Calculated properties

1. Ge(110), with one H on each top Ge atom, etch step (*Ge)(*GeH)2GeH + Cl2(g) → (*Ge)(*GeH)GeHCl + *GeHCl (Cl2 breaking the Ge-Ge chain bond), 1.36 nm² cell: r2SCAN+rVV10 outward surface dipole change per cell from before to after the step, with any gas-phase product removed -0.29 e Å
2. hydrogen-passivated Si(100)-2×1 surface with one hydrogen atom on each dimer atom, etch step (*Si)2(*SiH)SiF + HF(g) → (*Si)(*SiH)SiF2 + *SiH (HF breaking the Si-Si back bond; doped with P; P in place of a subsurface Si, two bonds from the site), computational cell spanning 1.18 nm² in the surface plane: r2SCAN+rVV10 (remark: a state is metallic, and so sensitive to the k-mesh; for very heavy doping, and the dopant's effect is uncertain by about 0.1 eV) change in outward dipole moment per cell from the initial surface to the adsorbed products -0.06 e Å
3. clean rutile SnO$_{2}$(110) surface, etch step *OH + *OH → *O + H2O(g) (H2O forming from OH and a neighbouring OH; once the site has reacted with 2 HF), computational cell spanning 1.29 nm² in the surface plane: r2SCAN+rVV10 (remark: sensitive to the slab's thickness) dipole change Δμ per cell along the outward surface normal (TS minus starting surface) -0.19 e Å, slab HOMO energy vs. vacuum after reaction, with any gas-phase product removed -8.31 eV, lowest unoccupied orbital energy ε$_{LUMO}$ of the slab relative to E$_{vac}$ (post-step, any volatile product removed) -7.00 eV, outward surface dipole change per cell from before to after the step, with any gas-phase product removed -0.35 e Å
4. (100)-oriented Si$_{0.5}$Ge$_{0.5}$ with a 2×1 surface whose dimer atoms each carry one Cl, etch step (*Si)2SiCl2 + H(g) → (*Si)SiHCl2 + *Si• (H• breaking the Si-Si back bond; once the site has reacted with 1 Cl2), at a site with one Si that starts bonded to Cl at 2.04, Cl at 2.06, Si at 2.33 and Si at 2.33 Å, whose 2.33 Å bond breaks, 1.22 nm² cell: r2SCAN+rVV10 (remark: includes the strain of a crowded layer; one random arrangement of the alloy) outward surface dipole change per cell from before to after the step, with any gas-phase product removed 0.06 e Å
5. a-SiO$_{2}$ (4.1 OH/nm²), reaction (O)2Zr(C5H5)(NMe2)* + H2O → (O)2Zr(C5H5)(OH)* + HNMe2 (co-reactant's ligand exchange; following O-H* + ZrCp(NMe2)3 → O-Zr(C5H5)(NMe2)2* + HNMe2 and then O-H* + O-Zr(C5H5)(NMe2)2* → (O)2Zr(C5H5)(NMe2)* + HNMe2; the grafted Zr is bonded to two O of the surface), calculated in a cell of 1.45 square nanometers: r2SCAN+rVV10 (remark: one patch of a glass that a learned potential made; the reference surface relaxed to a lower form) outward dipole moment change Δμ per cell after the reaction step, relative to the surface before it, excluding any gas-phase product 0.04 e Å
6. β-Si$_{3}$N$_{4}$(10-10) surface with 4.5 NH$_{2}$/nm² and 4.5 NH/nm², reaction N-H* + WF6 → N-WF5* + HF (first ligand exchange), calculated in a cell of 1.32 square nanometers: r2SCAN+rVV10 (remark: other bonds change too) outward dipole change Δμ per cell (TS − initial surface) -1.02 e Å, energy of the slab's highest occupied state with respect to vacuum after reaction and desorption of any gaseous byproduct -6.01 eV, lowest unoccupied orbital energy of the slab on the vacuum scale after the step, once any gaseous product has left -3.92 eV, outward dipole moment change Δμ per cell after the reaction step, relative to the surface before it, excluding any gas-phase product -0.99 e Å
7. uncovered (010) surface of beta-phase Ga$_{2}$O$_{3}$, etch step CH3F(g) → CH3 (on 1 O) + F (on 2 Ga), with the surface's Ga-O parted (CH3F breaking its C-F bond), computational cell spanning 1.37 nm² in the surface plane: r2SCAN+rVV10 (remark: the surface is metastable, as it has a lower form) change in outward dipole moment per cell from the initial surface to the adsorbed products 0.26 e Å
8. fluorinated anatase TiO2(101), with 5.2 terminal F and 5.2 bridging F per nm², etch step *TiF + HCl(g) → *TiF-Cl + H (on 1 O), where Cl is shared with Ti (HCl splitting its H-Cl bond), at a site with one Ti that starts bonded to O at 1.86, O at 1.93, O at 1.93, O at 1.96, O at 2.00 and F at 1.98 Å, 1.16 nm² cell: r2SCAN+rVV10 change in outward dipole moment per cell from the initial surface to the adsorbed products 0.05 e Å